optB88-vdW//rev-vdW-DF2 predicts that the surface reaction CH3C(CH)NCCH2_ads → CH3CCH_ads + CH2CN_ads on CoSi2(111), Si termination (remark: not checked against measurements) has a surface reaction energy ΔE, each adsorbate in its own cell of 0.17 eV.
RPBE//rev-vdW-DF2 gives the reaction Rh(C2H4)(Cp)* → Rh(Cp)* + C2H4* on Al/Rh-terminated RhAl(110) (remark: this method puts whole depositions too far uphill) a surface reaction energy ΔE, each adsorbate in its own cell of -0.94 eV.
r²SCAN+rVV10//rev-vdW-DF2 gives the dissociation step *HCOOH → *HCO + *OH on the (110) facet of Mo (remark: not checked against measurements) a surface reaction energy ΔE, each adsorbate in its own cell of -1.63 eV.
RPBE//rev-vdW-DF2 gives the reaction Al(Me-amd)* → Al* + Me-amd* on Ru(0001) (Me-amd: N,N'-dimethylacetamidinate) (remark: this method puts whole depositions too far uphill) a surface reaction energy ΔE, each adsorbate in its own cell of 0.04 eV.